First-principles data

formula; space group; theory; surface energy γ [J/m^2]
Ca₄LaO₅ (001); I4/mmm; DFT-r2SCAN; 0.6
Rb₄LiSiO₄ (110); I-4; DFT-PBE; 0.1
LuIr₃B₂ (11-21); P6/mmm; DFT-r2SCAN; 2.0
HfZr₂ (11-22); P6/mmm; DFT-r2SCAN; 1.9